DFT results

According to CCSD(T)//ωB97X-D3(BJ), the gas-phase dissociative ionization e⁻ + SnMe2I → SnMe2 + I⁺ + 2 e⁻ (remark: not checked against measurements) has a 0 K thermochemical threshold energy of 12.00 eV. At the PBE0-D3(BJ) level, gaseous SiCl2 shows a central-atom-to-ligand Si-Cl distance of 2.078 Å, a central Si atomic charge from intrinsic atomic orbitals of 0.58 e and a net atomic charge of the central silicon atom by Bader partitioning of 1.50 e. According to RPBE ΔSCF on r²SCAN+rVV10 geometries, an N atom (in C6H6N; bonded to H and C, and to 2 W of the surface) of the adsorbed product of the step aniline → NHPh* + H* (aniline dissociates at a bond to H) on uncovered (110) face of tungsten (adsorbed at an areal density of 0.88/nm²) (remark: not checked against measurements; the product may have lower forms) has a core-level N 1s binding-energy shift (relative to N bonded to 2 H and C in gaseous aniline, after adding the adsorbate-free surface's work function) of -1.97 eV. According to DFT (r2SCAN), boron on the silicon sublattice at the (0001) stacking fault in tantalum disilicide (TaSi₂) (P6₂22) (1/6[21̄1̄0] translation across the fault plane) has a QTAIM charge of B in the site adjacent to the fault plane of -0.82 e, a nearest-neighbour distance of B at the site closest to the fault plane of 2.297 Å, a Bader charge on B in the bulk-like region far from the fault of -0.78 e, a B nearest-neighbour distance far from the fault plane of 2.426 Å and a V_rel (far from the fault) of -5.5 Å³.